Task: estimate the MACE-MPA-0 (machine-learned potential) result for Y2AgC (R-3m).
Answer: elastic constant C44 26.06 GPa, Poisson's ratio (Hill average) 0.302, longitudinal speed of sound in a polycrystal 4.261 km/s, transverse speed of sound in a polycrystal 2.269 km/s and elastic Debye temperature 271.3 K

Task: estimate the PET-OMAD-S (machine-learned potential) result for Na2CuSbS4 (I-42m).
Answer: elastic constant C44 0.90 GPa and Poisson's ratio (Hill average) 0.424

Q: What does PET-OMat-S (machine-learned potential) give for TlCoF6 (R-3)?
A: The elastic constant C44 is 38.97 GPa, the Poisson's ratio (Hill average) is 0.145, the longitudinal speed of sound in a polycrystal is 3.040 km/s, the transverse speed of sound in a polycrystal is 1.958 km/s and the elastic Debye temperature is 268.2 K.

Task: estimate the PET-OMat-S (machine-learned potential) result for MnFeZnAl3 (I4/mmm) (remark: doubtful: it relaxed to a cell whose proportions differ from the given one's by over 8%).
Answer: elastic constant C44 71.73 GPa, Poisson's ratio (Hill average) 0.351, longitudinal speed of sound in a polycrystal 5.729 km/s, transverse speed of sound in a polycrystal 2.743 km/s and elastic Debye temperature 388.3 K